Crystal; Case; Method; Remark; Fermi contact term a_iso for ⁶⁷Zn [MHz]; Smallest-magnitude principal value of the ⁶⁷Zn hyperfine tensor [MHz]; Principal ⁶⁷Zn HFCC (middle in magnitude) [MHz]; Largest-magnitude principal value of the ⁶⁷Zn hyperfine tensor [MHz]
amorphous In-Ga-Zn oxide (In:Ga:Zn = 5:1:6); "Zn atom (neighbours O at 1.93, 1.96, 2.02 and 2.07 Å; nearest metal In at 2.86 Å; 4.72 Å from the defect) at an O vacancy with one H 2.4 Å away (charge 0; as H on metal; the missing O was bonded to 2 In and 2 Zn; the metals nearest to the vacant site are In at 1.8 Å, In at 2.0 Å, In at 2.5 Å, Zn at 2.5 Å and Zn at 2.8 Å)"; r2SCAN; "not checked against measurements; a learned potential made the glass; it may ionize in a larger cell; the isotropic part lacks core polarization; this form is never the stable one in HSE06"; 15.1; 14.3; 14.6; 16.4
a-In–Ga–Zn–O with cation ratio In:Ga:Zn = 1:3:2; "Zn atom (neighbours O at 1.97, 2.00 and 2.01 Å; nearest metal Ga at 2.65 Å; 1.93 Å from the defect) at an O vacancy with one H 4.2 Å away (charge 0; as H on metal; the missing O was bonded to 2 In and 1 Ga; the metals nearest to the vacant site are Ga at 1.9 Å, Zn at 1.9 Å, Zn at 2.3 Å, In at 3.1 Å and Ga at 3.8 Å)"; HSE06 on r2SCAN geometries; "not checked against measurements; a learned potential made the glass; the isotropic part lacks core polarization; this form is never the stable one in HSE06"; 226; 217; 219; 242
amorphous GaZnO_x (Ga/Zn = 1/1); "Zn atom (neighbours O at 1.92, 2.09 and 2.27 Å; nearest metal Zn at 2.65 Å; 3.43 Å from the defect) with the most spin in its sphere at an O vacancy holding one H (charge 0; as H on metal; the missing O was bonded to 2 Ga and 1 Zn; nearest metals Ga at 1.9 Å, Ga at 2.0 Å, Zn at 3.4 Å, Ga at 3.7 Å and Ga at 3.7 Å)"; HSE06 on r2SCAN geometries; "not checked against measurements; a learned potential made the glass; the isotropic part lacks core polarization; this form is never the stable one in HSE06"; 741; 729; 730; 764
amorphous InZnO_x (In/Zn = 1/2); "Zn atom (neighbours O at 1.92, 1.98 and 1.99 Å; H at 1.63 Å; nearest metal Zn at 2.71 Å; 1.63 Å from the defect) at an O vacancy holding one H (charge 0; as H on metal; the missing O was bonded to 1 In and 3 Zn; nearest metals Zn at 2.0 Å, Zn at 2.3 Å, Zn at 2.3 Å, In at 2.4 Å and Zn at 2.7 Å)"; r2SCAN; "not checked against measurements; a learned potential made the glass; it may ionize in a larger cell; the isotropic part lacks core polarization; this form is never the stable one in HSE06"; 14.3; 12.9; 13.3; 16.7
a-In–Ga–Zn–O with cation ratio In:Ga:Zn = 4:2:3; "Zn atom (neighbours O at 1.92, 2.01 and 2.14 Å; nearest metal Zn at 2.68 Å; 3.04 Å from the defect) with the most spin in its sphere at an O vacancy holding one H (charge 0; as H on metal; the missing O was bonded to 3 In; nearest metals In at 2.0 Å, In at 2.0 Å, In at 2.3 Å, Zn at 2.8 Å and Zn at 3.0 Å)"; LAK on r2SCAN geometries; "not checked against measurements; a learned potential made the glass; it may ionize in a larger cell; the isotropic part lacks core polarization; this form is never the stable one in HSE06"; 549; 537; 539; 572
a-In–Ga–Zn–O with cation ratio In:Ga:Zn = 1:1:2; "Zn atom (neighbours O at 1.91, 1.98 and 2.05 Å; nearest metal In at 3.00 Å; 2.16 Å from the defect) at an O vacancy with one H 4.7 Å away (charge 0; as H on metal; the missing O was bonded to 1 In and 2 Zn; the metals nearest to the vacant site are In at 1.6 Å, Zn at 2.2 Å, Zn at 2.4 Å, Zn at 3.1 Å and Ga at 3.4 Å)"; HSE06 on r2SCAN geometries; "not checked against measurements; a learned potential made the glass; it may ionize in a larger cell; the isotropic part lacks core polarization; this form is never the stable one in HSE06"; 93.0; 87.0; 90.0; 103
a-In–Ga–Zn–O with cation ratio In:Ga:Zn = 1:1:4; "Zn atom (neighbours O at 1.90, 1.95, 2.01 and 2.06 Å; nearest metal Zn at 2.81 Å; 4.79 Å from the defect) at an O vacancy holding one H (charge 0; as H on metal; the missing O was bonded to 1 In and 2 Zn; nearest metals Zn at 1.6 Å, In at 2.1 Å, In at 2.5 Å, Ga at 3.0 Å and Zn at 3.0 Å)"; r2SCAN; "not checked against measurements; a learned potential made the glass; the isotropic part lacks core polarization; this form is never the stable one in HSE06"; 13.4; 12.6; 12.9; 14.6
a-In–Ga–Zn–O with cation ratio In:Ga:Zn = 1:3:6; "Zn atom (neighbours O at 1.91, 1.93, 2.07 and 2.11 Å; nearest metal Zn at 2.88 Å; 6.22 Å from the defect) at an O vacancy holding one H (charge 0; as H on metal; the missing O was bonded to 1 In, 1 Ga and 2 Zn; nearest metals Ga at 1.9 Å, Zn at 2.0 Å, Zn at 2.3 Å, In at 2.8 Å and Ga at 3.6 Å)"; HSE06 on r2SCAN geometries; "not checked against measurements; a learned potential made the glass; it may ionize in a larger cell; the isotropic part lacks core polarization; this form is never the stable one in HSE06"; 26.8; 25.0; 25.6; 29.7
amorphous InZnO_x (In/Zn = 1/1); "Zn atom (neighbours O at 1.91, 1.93 and 2.00 Å; nearest metal Zn at 2.78 Å; 2.27 Å from the defect) at an O vacancy holding one H (charge 0; as H on metal; the missing O was bonded to 1 In and 2 Zn; nearest metals Zn at 1.6 Å, In at 2.1 Å, Zn at 2.3 Å, In at 2.9 Å and Zn at 3.4 Å)"; HSE06 on r2SCAN geometries; "not checked against measurements; a learned potential made the glass; the isotropic part lacks core polarization; this form is never the stable one in HSE06"; 102; 93.0; 96.0; 117
a-In–Ga–Zn–O with cation ratio In:Ga:Zn = 1:2:1; "Zn atom (neighbours O at 1.92, 1.95, 1.98 and 2.09 Å; nearest metal Ga at 3.07 Å; 2.68 Å from the defect) at an O vacancy with one H 3.4 Å away (charge 0; as H on metal; the missing O was bonded to 1 In, 2 Ga and 1 Zn; the metals nearest to the vacant site are In at 1.8 Å, Zn at 2.0 Å, Ga at 2.5 Å, Ga at 3.2 Å and Ga at 3.3 Å)"; r2SCAN; "not checked against measurements; a learned potential made the glass; the isotropic part lacks core polarization; this form is never the stable one in HSE06"; 16.7; 15.2; 15.9; 19.0
a-In–Ga–Zn–O with cation ratio In:Ga:Zn = 3:2:1; "Zn atom (neighbours O at 1.92, 2.00, 2.01 and 2.05 Å; nearest metal Ga at 2.99 Å; 2.05 Å from the defect) at an O vacancy with one H 3.4 Å away (charge 0; as H on metal; the missing O was bonded to 1 Ga and 3 Zn; the metals nearest to the vacant site are Zn at 1.7 Å, Ga at 1.8 Å, Zn at 2.0 Å, In at 3.2 Å and Ga at 3.5 Å)"; HSE06 on r2SCAN geometries; "not checked against measurements; a learned potential made the glass; the isotropic part lacks core polarization; this form is never the stable one in HSE06"; -7.8; -7.0; -7.5; -9.0